{"compound": "MgV4S8", "space_group": "F-43m", "system": "(001) surface, 9.7 Å film", "method": "HISS", "remark": "doubtful: the cells may be in different spin or electronic states, so their differences needn't come from the stated change", "electron affinity (EA) [eV]": 5.50}
{"compound": "YAgS₂", "space_group": "No. 12", "system": "(100) face, 13.0 Å film", "method": "DFT-LDA", "electron affinity (EA) [eV]": 3.40}
{"compound": "BiIn₃Te₆", "space_group": "No. 11", "system": "ultrathin sheet, 2 layers", "method": "r2SCAN+D3(BJ)", "electron affinity (EA) [eV]": 4.39}
{"compound": "CsAuS", "space_group": "No. 63", "system": "(010) face, 8.4 Å film", "method": "DFT-LDA", "electron affinity (EA) [eV]": 2.68}
{"compound": "K₃BP₂", "space_group": "No. 15", "system": "(110) face, 18.5 Å film", "method": "r2SCAN+D3(BJ)", "electron affinity (EA) [eV]": 1.10}
{"compound": "Bi₂Sb₂S₃Se₃", "space_group": "No. 26", "system": "ultrathin sheet, 1 layer", "method": "r2SCAN+D3(BJ)+SOC", "remark": "doubtful: this method may have relaxed the cell to another structure than the given one", "electron affinity (EA) [eV]": 4.60}
{"compound": "Tl5F3Br2", "space_group": "C2/m", "system": "(010) surface, 8.6 Å film", "method": "HSE03+SOC", "electron affinity (EA) [eV]": 2.61}
{"compound": "MnPt₃O₈", "system": "neutral O monovacancy (next to 3 Pt) in a sheet, 36-atom cell", "method": "r2SCAN+rVV10", "remark": "not the ground state", "electron affinity (EA) [eV]": 6.05}